First-principles data

DFT-PBE run on Ti2GaSi, (010) film, about 10 Å thick (on the ordered crystal's own axes), with Ge for the outermost Ga finished: total magnetic moment per atom = 0.19 μ_B/atom
DFT-PBE run on tetragonal MnCuIn4 intermetallic (I422, #97) (remark: not the ground state) finished: total magnetic moment per atom = 0.41 μ_B/atom
DFT-PBEsol run on orthorhombic Fe2CoAg intermetallic (Pmmm, #47) finished: total magnetic moment per atom = 1.75 μ_B/atom
DFT (LDA) run on tetragonal MnAuZn2 intermetallic (P4/mmm, #123) finished: total magnetic moment per atom = 0.65 μ_B/atom
DFT-PBE run on monoclinic Ni5Cu intermetallic (Cm, #8) finished: total magnetic moment per atom = 0.46 μ_B/atom
PBEsol+U run on YCu2Er (Fm-3m) finished: total magnetic moment per atom = 0.76 μ_B/atom
PBE+D3(BJ) run on hexagonal vanadium sulfide (VS2) (P6_3/mmc, #194), 2D slab, 4L finished: total magnetic moment per atom = 0.27 μ_B/atom
DFT-PBE run on Sc2V (P-6m2), (11-20) surface, 11.7 Å film finished: total magnetic moment per atom = 0.52 μ_B/atom